{"formula": "initially clean Al(111) surface with F at a coverage of 4.8 × 10¹⁴ cm⁻²", "case": "recoil ejection of AlF from the surface, kick along the outward normal to the group AlF as a whole, which has 3 Al-F bonds to the surface and whose Al lies 1.63 Å below the highest atom, 0.83 nm² cell at 0 K, one trajectory after a recoil of 9.877 eV", "xc": "r²SCAN molecular dynamics", "net rise of the AlF over the first 8.36 fs [Å]": 0.52, "net rise of the AlF over the first 19.22 fs [Å]": 1.06, "net rise of the AlF over the first 31.78 fs [Å]": 1.52, "net rise of the AlF over the first 54.12 fs [Å]": 2.02, "net rise of the AlF over the first 79.72 fs [Å]": 2.50}